| crystal | symmetry | system | functional | remark | result |
|---|---|---|---|---|---|
| CdZrO$_{2}$Br$_{2}$ | P4mm | - | PBE0@PBE | - | computed minimum direct band gap 3.781 eV |
| NiMnV$_{2}$O$_{7}$ | C2 | - | hybrid DFT (HSE06) | - | largest atomic spin magnetic moment 4.415 μ_B |
| PtPdSi$_{2}$ | Pmn2$_{1}$ | +2.4% uniaxial strain along [100] | DFT (PBEsol) | - | volume per atom 15 Å³/atom |
| TiGe2O6 | C2 | -1.5% uniaxial strain along [001] | optB88-vdW | doubtful | reciprocal of the direction-averaged inverse hole effective mass 3.663 m₀ |